Computed values

WSi2 in #62 by MS0 -> reflectance at 589 nm 44.22 %, refractive index at 589 nm 4.795, extinction coefficient at 589 nm 0.895, refractive index at 193 nm 2.740, extinction coefficient at 193 nm 3.749; vs lab value: WSi2 (C11b, I4/mmm): refractive index = 3.369 (single crystal, at 400 nm, along c, reflectivity and ellipsometry)
H3PSe4 in #8 by HSE06+D3 (remark: doubtful) -> hole mass (harmonic mean over directions) 1.391 m_e
V3Re4Si in #47, on the lattice of V3Mn4Si by DFT (LDA) -> density of states within about 0.2 eV of the Fermi level 0.545 states/eV per atom
Co4ZnAl3 in P4/mmm, on the lattice of Co4ZnGa3 by DFT (r2SCAN) -> bulk modulus 182 GPa